Calculated properties

formula; symmetry; functional; DOS near EF (about ±0.2 eV) [states/eV per atom]; average vF [10⁵ m/s]
molybdenum manganese silicide MoMn2Si; Fm-3m; HSE; 0.184; 2.231